Calculated properties

Task: estimate the r²SCAN+rVV10 with HSE06 band edges result for a S monovacancy in tungstenite (tungsten disulfide) (space group P63/mmc, No. 194).
Answer: spectral width of the emission at T = 300 K (h⁺ capture, initial q = -1) 0.17 eV

Task: estimate the r²SCAN with HSE06 band edges result for La on Ta's site in monoclinic LaTaO4 (space group P21/c) (remark: further charges may be stable).
Answer: luminescence band width at 300 K for capture of an electron by the defect with charge -1 0.82 eV

Task: estimate the r²SCAN with HSE06 band edges result for Mg incorporated on the Ga sublattice in rhombohedral GaAlF6 (space group R-3, No. 148) (remark: further charges may be stable).
Answer: luminescence band width at 300 K for capture of an electron by the defect with charge 0 0.91 eV

Task: estimate the r²SCAN with HSE06 band edges result for N incorporated on the O sublattice in orthorhombic MgScGaO4 (space group Imma, No. 74) (crystallographic site 8i, (x, y, z) = (0.24, 0.25, 0.0)).
Answer: luminescence band width at 300 K for capture of an electron by the defect with charge 0 0.66 eV